DFT results

PET-OMAD-S (machine-learned potential) run on SiC in R3̄m, No. 166 finished: bulk modulus K = 196 GPa; vs lab value: SiC (β (cubic), F-43m): bulk modulus 224 GPa
DFT-PBE run on TaTe₄ in P4/mcc, No. 124 finished: bulk modulus K = 33 GPa
PET-OMat-S+D3(BJ) (machine-learned potential) run on Al2PAs in R3m finished: bulk modulus K = 81 GPa
PET-MAD-S 1.6 (machine-learned potential) run on wurtzite BeTe finished: bulk modulus K = 54 GPa; vs lab value: BeTe (F-43m): bulk modulus 66.8 GPa
WC run on VFeSb in F-43m, on the lattice of NbFeSb finished: bulk modulus K = 117 GPa
PET-OMat-S (machine-learned potential) run on MnFeCo₃Pd₃ in P4mm, No. 99 finished: bulk modulus K = 154 GPa
PBE+D4 run on ordered GaP₀.₅As₀.₅ in P4̄m2, No. 115 finished: bulk modulus K = 78 GPa
r2SCAN+rVV10 run on rock salt ZrC in Fm3̄m, No. 225 finished: bulk modulus K = 234 GPa; vs lab value: bulk modulus 220 GPa (single crystal, 298 K)
PET-OMAD-S+D3(BJ) (machine-learned potential) run on InGa2Sb3 in P3m1 finished: bulk modulus K = 50 GPa
SevenNet-0 (machine-learned potential) run on Li2Cd2NP in R3m finished: bulk modulus K = 63 GPa
SevenNet-l3i5 (machine-learned potential) run on Cu₂ZnSiO₄ in P3̄m1, No. 164 finished: bulk modulus K = 152 GPa
PET-MAD-S 1.6 (machine-learned potential) run on NaAgCl₂ in P4/mmm, No. 123 finished: bulk modulus K = 39 GPa